{"formula": "Ti5Te", "sg": "C2/m", "xc": "hybrid DFT (HSE06)", "calculated band gap [eV]": 0.00}
{"formula": "Ti3B2", "sg": "P4/mbm", "xc": "DFT-PBEsol", "volume [Å³/atom]": 11.5}
{"formula": "In3GaP3Sb", "sg": "R3m", "case": "+3% strain applied along the [1-100] axis", "xc": "PET-OMat-S (machine-learned potential)", "lowest ω_opt(Γ) (< 0 if imaginary) [cm^-1]": 37.73}
{"formula": "VSTe", "sg": "R-3m", "xc": "HSE06+D3(BJ)", "remark": "doubtful", "total magnetic moment per atom [μ_B/atom]": 0.56}
{"formula": "ZnPd2In", "sg": "Fm-3m", "xc": "DFT-PBEsol", "lowest ω_opt(Γ) (< 0 if imaginary) [cm^-1]": 116.0}
{"formula": "Al6P5As", "sg": "P-4m2", "xc": "PET-MAD-S 1.6 (machine-learned potential)", "C44 [GPa]": 60.52, "Poisson's ratio (Hill)": 0.250, "Vickers hardness predicted by an empirical model [GPa]": 6.994, "polycrystalline longitudinal sound velocity [km s⁻¹]": 7.324, "transverse elastic wave velocity in the polycrystal [km s⁻¹]": 4.227, "elastic Debye temperature θD [K]": 507.1}
{"formula": "Rb2NaTlI4", "sg": "P2/m", "xc": "DFT (LDA)", "volume [Å³/atom]": 39.7}
{"formula": "NaCl-type SrO", "case": "-0.5% strain applied along the [110] axis", "xc": "DD-PBE0", "calculated smallest direct gap [eV]": 5.668, "lab value": "unstrained SrO (NaCl type, Fm-3m): smallest direct gap = 5.79 eV (single crystal, 2 K, direct gap at X point)"}